DFT results

Compound	System	Method	Remark	Result
Ru(0001) with a quarter monolayer of atomic oxygen adsorbed at hcp hollows in a (2×2) arrangement	surface Ru atom (bonded to 9 Ru, and to C of the adsorbate; 1.1 Å below the adsorbate-free surface's top heavy atom) beside intact adsorbed CO, coverage 0.99 per nm²	PBEsol ΔSCF on r2SCAN+rVV10 geometries	-	BE(Ru 3d5/2) relative to the Fermi edge with single-line experimental calibration 279.78 eV; Ru 3d5/2 BE shift from the substrate signal -0.21 eV
In-Ga-Zn oxide (amorphous, 2:2:1 metal atomic ratio)	O atom (bonded to 4 In; 3.73 Å from the defect) at interstitial H (charge +1; as a hydroxyl; nearest metals Ga at 2.5 Å, Ga at 2.5 Å, In at 2.6 Å, Ga at 2.7 Å and In at 3.1 Å)	LAK on r2SCAN geometries	such values missed their lab check; a learned potential made the glass	¹⁷O quadrupole coupling constant (C_Q) -2.81 MHz
bare NiSi(010) slab (Miller indices referred to the Pnma cell with b shortest)	etch step XeF2(g) → 2 F (each on 1 Si) + Xe (on 1 Ni) (XeF2 breaking its Xe-F bond), 1.13 nm² cell	r2SCAN+rVV10	not checked against measurements; no saddle was found; the surface is metastable, as it has a lower form	transition-state energy relative to the initial state of the path 0.00 eV
gas-phase reaction SiBr3N(CH3)2 → SiBr3NCH3 + CH3	-	a collision-limit estimate on ωB97M(2)//PBE0-D3(BJ) with Lindemann falloff	not checked against measurements	log10 of an upper bound on the rate constant in s⁻¹ at 300 °C, in 100 Pa of N₂ -14.2
reaction Ir(chd)* → Ir* + chd* on Ir(211)	chd: 1,3-cyclohexadiene	harmonic transition-state theory on r2SCAN+rVV10//rev-vdW-DF2	the same calculation in rev-vdW-DF2 missed its lab check on barriers; the barrier may be far too high, as the path may not begin at the reactant's lowest pose; DFT didn't follow the whole path	log10 of the forward rate coefficient in s⁻¹ at 200 °C 3.0; log10 of the forward rate coefficient in s⁻¹ at 300 °C 4.9; log10 of the forward rate coefficient in s⁻¹ at 400 °C 6.2; log10 of the reverse rate coefficient in s⁻¹ per surface site at 300 °C, for unit coverages of the reacting species 3.8
O vacancy near the o-Hf₀.₅Zr₀.₅O₂(100)/a-SiO₂ interface	3.0 Å into the orthorhombic Hf0.5Zr0.5O2 from interface 2, at a site bonded to 2 Hf + 1 Zr	DFT-HSE06	one site in one model	net spin magnetic moment in charge state 0 0.00 μB; shortest distance between neighboring atoms across the vacancy, Hf-Zr, charge state 0 3.47 angstrom
rutile-based superlattice of TiO₂ and SnO₂ layered parallel to the (001) plane	1 and 1 cation planes in turn, stress-free, space group Cmm2, the ideal rutile cell's axes a ≤ b, single domain at 0 K and fixed strain	r2SCAN+rVV10 with PBEsol's Born charges and ε∞	this method missed its lab check; seems to include a switch that may be irreversible; the cell is polar, so this may be a frozen ferroelectric's response; undoped rutile TiO2 comes out much too soft	out-of-plane εr between E = ±1 MV/cm 268; polarization induced by 1 MV/cm (normal to the layers, in the stiffer sense) 4.36 μC/cm²; energy density stored at 1 MV/cm (normal to the layers, in the stiffer sense) 2.07 J/cm³; polarization induced by 1 MV/cm (normal to the layers, in the softer sense) 42.93 μC/cm²; energy density stored at 1 MV/cm (normal to the layers, in the softer sense) 2.13 J/cm³
Si(001)-(2×1):H with a single C atom directly beneath the reaction site	reaction BH3(g) + H* → BH2* + H2(g) (exchange with a surface group; the two bonds swap partners) at a surface Si atom, 2.36 nm² cell	ωB97M-V//r2SCAN+rVV10 with a CCSD(T) cluster correction	not checked against measurements	energy of the separated products relative to the separated reactants -0.07 eV; pre-desorption reaction energy, from separated reactants to adsorbed products -0.08 eV; E_des of the gaseous product 0.00 eV
Ge–Sn bond cleavage in Ge(OH)₃-SnH₃ (a cluster model of GeSn) by HF in aqueous solution	3 further explicit waters, etchant at 1 mol/L, associative path	LC-ωPBE-D3(BJ)/SMD//B3LYP-D4	this method missed its lab check; the change with temperature is unreliable	common logarithm of the transition-state theory (TST) rate per bond per second in 1 molar etchant at 80 °C -10.1
RuO₄ on Al-terminated RuAl(100) with a preadsorbed CH₃CH(CH₂)CH₃ density of 2.8 × 10¹⁴ cm⁻²	1.07 nm² cell	rev-vdW-DF2	the surface itself rearranges; the layer rearranges into a higher form than its reference, and a lower one may exist	shortest interfacial Ru–Al bond, adsorbate Ru to surface Al 2.31 angstrom; shortest Ru(adsorbate)–Ru(surface) bond length 2.93 angstrom; shortest interfacial O–Al bond, adsorbate O to surface Al 1.83 angstrom; maximum Ru-O bond length within the adsorbate 2.10 angstrom
cubic rocksalt (B1) Al₀.₇₅Sc₀.₂₅N with zinc and silicon substituting 8.33% and 8.33% of the cations, respectively	stress-free, one quasi-random Al28Sc12Si4Zn4N48 cell	DFT (LDA)	the same calculation in r2SCAN+rVV10 missed its lab check	energy difference from the wurtzite phase, E − E_wurtzite 147.8 meV per formula unit
InGaZnO₄ (amorphous, low density, 5.24 g/cm³)	O atom (bonded to 1 In and 2 Ga at 1.83 to 2.11 Å), defect-free, quenched sample 7	LAK on r2SCAN geometries	such values missed their lab check; a learned potential made the glass	¹⁷O quadrupole coupling constant (C_Q) 4.42 MHz